DFT results

crystal	space group	theory	cell volume per atom [Å³ per atom]
La4InSbSe2	No. 10	HISS	31.8